Li2ZnSiS4 (Pc, No. 7) / DFT (r2SCAN) / electrons' distance to the next band at their edge: 0.45 eV / holes' least distance to the next band, among the states near their edge: 0.14 eV / hole mass in the lightest direction: 0.92 mₑ / hole mass in the heaviest direction: 2.40 mₑ / distance from the holes' edge to the other spin's: 0.00 eV / holes' distance to the next band at their edge: 0.24 eV
LiZnSnSbO6 (Pnn2, No. 34) / r2SCAN+rVV10 / electrons' distance to the next band at their edge: 2.51 eV / holes' least distance to the next band, among the states near their edge: 0.00 eV / hole mass in the lightest direction: 3.55 mₑ / hole mass in the heaviest direction: 16.3 mₑ / distance from the holes' edge to the other spin's: 0.00 eV / holes' distance to the next band at their edge: 0.13 eV
In2Si2O7 (C2/m, No. 12) / r2SCAN+rVV10 / electrons' distance to the next band at their edge: 3.61 eV / holes' least distance to the next band, among the states near their edge: 0.00 eV / hole mass in the lightest direction: 2.49 mₑ / hole mass in the heaviest direction: 16.05 mₑ / distance from the holes' edge to the other spin's: 0.00 eV / holes' distance to the next band at their edge: 0.41 eV
ScAlTeO6 (P42nm, No. 102) / r2SCAN+rVV10 / electrons' distance to the next band at their edge: 0.15 eV / holes' least distance to the next band, among the states near their edge: 0.34 eV / hole mass in the lightest direction: 1.68 mₑ / hole mass in the heaviest direction: 1.97 mₑ / distance from the holes' edge to the other spin's: 0.00 eV / holes' distance to the next band at their edge: 0.71 eV